Simulation summary

crystal, space group, system, functional, remark, result
Mg4CdSe5, R3m, "temperature: 300, mass of: Cd, mass: 24.3", "Boltzmann equation in the hybrid HSE06, with Cd's mass set to 24.3", -, "share of the lattice thermal conductivity that is tunnelling between modes at 300 K by the Boltzmann equation in HSE06, with one element's mass changed 1.24 %; share of the heat-carrying phonons' scattering that is by four-phonon collisions at 300 K by the Boltzmann equation in HSE06, with one element's mass changed 17.5 %; free path beyond which half of the heat is carried at 300 K by the Boltzmann equation in HSE06, with one element's mass changed 98.7 nm; lattice thermal conductivity along a at 300 K by the Boltzmann equation in HSE06, with one element's mass changed 18.03 W/(m K); lattice thermal conductivity along b at 300 K by the Boltzmann equation in HSE06, with one element's mass changed 18.03 W/(m K); lattice thermal conductivity along c at 300 K by the Boltzmann equation in HSE06, with one element's mass changed 13.82 W/(m K)"
olivine-type Mg2SiS4, -, -, Boltzmann equation in r2SCAN, -, "share of the lattice thermal conductivity that is tunnelling between modes at 300 K by the Boltzmann equation in r2SCAN 9.00 %; ratio of the best direction's lattice thermal conductivity to the worst's at 300 K by the Boltzmann equation in r2SCAN 2.04; lattice thermal conductivity in its worst direction at 300 K by the Boltzmann equation in r2SCAN 3.21 W/(m K); mean width of the phonons, as a share of their frequency, at 300 K by the Boltzmann equation in r2SCAN 1.50 %; mean lattice thermal conductivity in r2SCAN at 300 K 4.7 W/(m K)"
GaGe2Sb, I-42d, -, r2SCAN+rVV10, -, free path beyond which half of the heat is carried at 300 K by the Boltzmann equation in r2SCAN 230.8 nm; share of the heat-carrying phonons' scattering that is by four-phonon collisions at 300 K by the Boltzmann equation in r2SCAN 9.0 %
SrCdBiH, P4/nmm, -, r2SCAN+rVV10, with a line 73% as strong at 771 cm⁻¹, strongest Raman line above 50 cm⁻¹ 98 cm⁻¹
N-niobium pentoxide, -, -, the Bethe-Salpeter equation for an X-ray absorption spectrum (on r2SCAN's bands), at one of O's 20 sites, cross-section at the first peak of the O K edge by the Bethe-Salpeter equation 1.83 Mb
Sc2BC2, I4/mmm, -, r2SCAN, -, shear modulus 78 GPa; Young's modulus 199 GPa
CuInTeS, I212121, -, r2SCAN, -, density 5.50 g/cm³; energy above competing phases 49 meV/atom; cohesive energy 3.33 eV/atom
Cu2B2TeS3, C2, -, Boltzmann equation in r2SCAN, -, "share of the lattice thermal conductivity that is tunnelling between modes at 300 K by the Boltzmann equation in r2SCAN 2.94 %; ratio of the best direction's lattice thermal conductivity to the worst's at 300 K by the Boltzmann equation in r2SCAN 1.18; lattice thermal conductivity in its worst direction at 300 K by the Boltzmann equation in r2SCAN 4.92 W/(m K); mean width of the phonons, as a share of their frequency, at 300 K by the Boltzmann equation in r2SCAN 2.34 %; mean lattice thermal conductivity in r2SCAN at 300 K 5.49 W/(m K)"
Mn2ScO6, P-31m, -, r2SCAN, -, shear modulus 80 GPa; Young's modulus 210 GPa
Hg2CdTe2S, Cmc21, -, Boltzmann equation in r2SCAN+rVV10, -, "share of the lattice thermal conductivity that is tunnelling between modes at 300 K by the Boltzmann equation in r2SCAN 20.00 %; ratio of the best direction's lattice thermal conductivity to the worst's at 300 K by the Boltzmann equation in r2SCAN 1.24; lattice thermal conductivity in its worst direction at 300 K by the Boltzmann equation in r2SCAN 0.40 W/(m K); mean width of the phonons, as a share of their frequency, at 300 K by the Boltzmann equation in r2SCAN 7.10 %; mean lattice thermal conductivity at 300 K by the Boltzmann equation in r2SCAN 0.44 W/(m K)"
FeIr7, Fm-3m, -, "Meep, on r2SCAN", -, wire-grid extinction ratio at 365 nm 32.0 dB; wire-grid transmittance at 365 nm 74 %
manganese aluminate spinel, -, -, Boltzmann equation in r2SCAN+U, without scattering by spins, ratio of the best direction's lattice thermal conductivity to the worst's at 300 K by the Boltzmann equation in r2SCAN+U 1.00; lattice thermal conductivity in r2SCAN+U at 300 K in the worst direction 18.74 W/(m K); mean lattice thermal conductivity at 300 K by the Boltzmann equation in r2SCAN+U 18.74 W/(m K)